Computed values

Calculations on the reaction N2H4(g) → N2H3* + H* (dissociative adsorption; N2H3 goes to the In adatom and H to the N rest atom) at an adatom and the nearest rest atom (bare In and bare N) on clean In-adatom InN(0001̄)-(2×2) surface (A = 1.30 nm² per surface cell) with r²SCAN+rVV10 yield a transition-state interatomic distance of the N–In bond made in the reaction of 2.33 Å, a transition-state interatomic distance of the H–N bond made in the reaction of 1.41 Å, a R(N-H) in the transition-state geometry, bond broken of 1.25 Å and a lower bound on the imaginary frequency of the transition state of 1103 cm⁻¹.